According to DFT (LDA), a neutral Sb-on-In antisite (next to 4 Sb) in In3Al4As4Sb3 [P1] (42-atom cell, from the pure elements) (remark: doubtful: it includes the strain energy of another functional's geometry) has a ΔE_f of 1.38 eV.

According to r²SCAN+D4, Vac(Sb) (q = 0) (site 2 of 3) in trigonal Sb₃Te₂S [P3̄m1] (48-atom cell, chemical potentials of the pure elements) (remark: doubtful) has a ΔE_f of 1.39 eV.

At the DFT (PBEsol) level, a neutral Y interstitial in BaY2O4 [Fd-3m] (28-atom cell, from the pure elements) (remark: doubtful: the cell, or its vacuum, may be too small for this result) shows a ΔE_f of 2.51 eV.

According to DFT (LDA), Vac(H) (q = 0) (site 2 of 3) in orthorhombic CsB₃H₈ [Cmcm] (72-atom cell, chemical potentials of the pure elements) (remark: doubtful: it includes the strain energy of another functional's geometry) has a ΔE_f of 1.81 eV.

According to PET-OMat-S (machine-learned potential), Pt(Cu) (q = 0) in cubic Al₂CuPt [Fm3̄m] (32-atom cell, chemical potentials of the pure elements) has a ΔE_f of -1.17 eV.

According to DFT (LDA), Vac(In) (q = 0) (site 2 of 2) in orthorhombic Al₂In₃N₅ [Imm2] (30-atom cell, chemical potentials of the pure elements) (remark: doubtful: it includes the strain energy of another functional's geometry) has a ΔE_f of 6.75 eV.

At the DFT (r2SCAN) level, a neutral Se-on-Ta antisite in TaSe4 [C2/c] (30-atom cell, Se-rich) shows a ΔE_f of 2.55 eV.

At the GAM level, Nᵢ (q = 0) in monoclinic Al₆GaAg₂ [C2/m] (27-atom cell, chemical potentials of the pure elements) (remark: doubtful: it includes the strain energy of another functional's geometry) shows a ΔE_f of 1.72 eV.

At the DFT (LDA) level, Oᵢ (q = 0) in tetragonal NbAlSr₂O₆ [I4/m] (40-atom cell, chemical potentials of the pure elements) (remark: doubtful: it includes the strain energy of another functional's geometry) shows a ΔE_f of 1.12 eV.

According to optPBE-vdW, a neutral Ni vacancy (6-fold site) in La2Ni3Ga2 [P21/m] (28-atom cell, from the pure elements) (remark: doubtful: it includes the strain energy of another functional's geometry) has a ΔE_f of 1.11 eV.

At the PET-OMat-S (machine-learned potential) level, a neutral Cr-on-Sc antisite in ScWCr4 [F-43m] (24-atom cell, from the pure elements) shows a ΔE_f of 1.04 eV.

At the hybrid DFT (HSE06) level, Vac(Sb) (q = 0) (site 1 of 4) in monoclinic In₄CdSb₄Se [Cm] (30-atom cell, chemical potentials of the pure elements) (remark: doubtful: it includes the strain energy of another functional's geometry) shows a ΔE_f of 2.73 eV.

According to rev-vdW-DF2, Vac(Sb) (q = 0) (next to 3 S and 3 Se) in monoclinic Sb₄S₃Se₃ [P2₁/m] (40-atom cell, chemical potentials of the pure elements) has a ΔE_f of 2.81 eV.

According to revTPSS, a neutral Fr vacancy in FrRb2Br3 [P-3m1] (24-atom cell, from the pure elements) (remark: doubtful: it includes the strain energy of another functional's geometry) has a ΔE_f of 4.70 eV.

According to DFT (PBEsol), Liᵢ (q = 0) in cubic ZnRa₂TeO₆ [Fm3̄m] (30-atom cell, chemical potentials of the pure elements) has a ΔE_f of 0.11 eV.

According to DFT (PBEsol), Fe(Nb) (q = 0) in cubic Co₄FeNb [F4̄3m] (24-atom cell, chemical potentials of the pure elements) has a ΔE_f of 1.79 eV.